α-Al(110)/monoclinic VS4(010) interface by r²SCAN+rVV10 (remark: this method failed a lab check: work of separation) → interfacial work of separation 1.45 J m⁻²
cubic Laves phase YNi2(110)/cubic LaSn3(110) interface by r²SCAN+rVV10 → interfacial work of separation 2.89 J m⁻², d_min (film–substrate) 2.57 angstrom, work function difference (film minus the substrate) -0.772 eV